Computed values

Crystal  Space group  System  Functional  Result
sederholmite (nickel selenide)  -  (10-10) slab, 12.5 Å thick layer  PBE  work function φ 4.96 eV
ordered Cd0.5Zn0.5Te(11-20) surface  P3m1, no. 156  8.8 Å thick layer  r2SCAN  calculated minimum direct band gap 2.249 eV